{"compound": "rhombohedral Mg2CdZn2O5", "space_group": "R3m, rhombohedral", "system": "neutral Cd on the Mg site (site 2 of 2), 30-atom cell, from the pure elements", "method": "GGA-PBE", "formation energy [eV]": 3.39}
{"compound": "Ru2Al3", "system": "(001) slab, about 7 Å thick, with Co for the outermost Al", "method": "GGA-PBEsol", "electronic density of states near the Fermi level (within about 0.2 eV) [states/eV per atom]": 1.627, "spin polarization P close to the Fermi level [%]": -33.72, "maximum site-projected spin moment [Bohr magnetons]": 1.984}
{"compound": "Si5GeP6", "system": "sheet", "method": "PBEsol+D3", "remark": "doubtful: the result may have an error that comes from the set-up or the analysis", "E_vac − E_VBM [eV]": 5.68}
{"compound": "tetragonal RbNaF2", "space_group": "P4/mmm, tetragonal", "method": "AM05", "theoretical E_gap [eV]": 4.86}
{"compound": "monoclinic WMoS2Te2", "space_group": "Cm, monoclinic", "system": "freestanding sheet, 2 layers", "method": "rev-vdW-DF2", "E_vac − E_VBM [eV]": 5.20}
{"compound": "monoclinic ZnSiS3(010) slab", "space_group": "Cc, monoclinic", "system": "22.2 Å film", "method": "GGA-PBE", "CBM depth below vacuum [eV]": 4.23}
{"compound": "orthorhombic NbTi3O8", "space_group": "Cmmm, orthorhombic", "system": "neutral Ti vacancy (site 2 of 2), 24-atom cell, from the pure elements", "method": "r²SCAN", "formation energy [eV]": 10.12}
{"compound": "tetragonal Hf2Ge", "space_group": "I4/mcm, tetragonal", "system": "neutral Hf on the Ge site, under -2% of biaxial strain in the (001) plane, 24-atom cell, Ge-rich", "method": "PET-OMat-S (machine-learned potential)", "formation energy [eV]": 4.69}